Simulation summary

Sc2AgGe2 (P4/mbm) | r²SCAN | mean imaginary part of the interband dielectric function from 800 to 2500 nm 23
HfTi3 (Pmmn) | r²SCAN | mean imaginary part of the interband dielectric function from 800 to 2500 nm 40
CuAu (Imma) | r²SCAN | mean imaginary part of the interband dielectric function from 800 to 2500 nm 24
Nb2Cr3Al (No. 166) | r²SCAN | mean imaginary part of the interband dielectric function from 800 to 2500 nm 52
Ni6BP2 (No. 189) | r²SCAN | mean imaginary part of the interband dielectric function from 800 to 2500 nm 27
TiCuGaSi (No. 129) | r²SCAN | mean imaginary part of the interband dielectric function from 800 to 2500 nm 31
HfTiMoAu (P4mm) | r²SCAN | mean imaginary part of the interband dielectric function from 800 to 2500 nm 31
Th2PtP2 (No. 194) | r²SCAN | mean imaginary part of the interband dielectric function from 800 to 2500 nm 32
Hf3IrAl3Si2 (P-62m) | r²SCAN | mean imaginary part of the interband dielectric function from 800 to 2500 nm 33
La4RuRh2 (No. 12) | r²SCAN | mean imaginary part of the interband dielectric function from 800 to 2500 nm 30
Sc3Ir2 (No. 164) | r²SCAN | mean imaginary part of the interband dielectric function from 800 to 2500 nm 22
Ni4Al (No. 87) | r²SCAN | mean imaginary part of the interband dielectric function from 800 to 2500 nm 44
Ru2Rh3Pt4 (No. 12) | r²SCAN | mean imaginary part of the interband dielectric function from 800 to 2500 nm 114
ScMnB4 (P6/mmm) | r²SCAN | mean imaginary part of the interband dielectric function from 800 to 2500 nm 19
NdCoSi2 (No. 63) | r²SCAN | mean imaginary part of the interband dielectric function from 800 to 2500 nm 24
SrNi2P4 (No. 139) | r²SCAN | mean imaginary part of the interband dielectric function from 800 to 2500 nm 13